Computed values

* rhombohedral LiWSbO$_6$ (No. 146): r²SCAN, for one domain at 0 K absolute value of the piezoelectric charge constant d$_{33}$ along the c axis 2.9 pC/N